crystal; space group; case; theory; result
SnSe₂; -; two-dimensional (2D) nanosheet, uniaxial strain of +2.4% in the sheet plane, transverse to the shortest primitive vector, no Poisson relaxation; WC; "energy relative to the unstrained cell 4.320 meV/atom; uniaxial stress, positive in tension 1.447 N/m"
MnZnOS; P3m1; -; HSE03; largest spin moment on one atom 4.561 μB